compound & system & functional & remark & isotropic HFCC of ²⁹Si [MHz] & ²⁹Si dipolar hyperfine coupling T (A∥ = a$_{iso}$ + 2T) [MHz] \\
\hline
diamond cubic silicon & Fe interstitial defect complexed with a H interstitial defect, charge +1, spin 1, about Cs symmetry, nucleus: Si with 4 Si at 2.36 to 2.37 Å, 3.04 Å from the atom with the most spin & DFT-HSE06 & the isotropic part lacks core polarization & -10.4 & -1.07 \\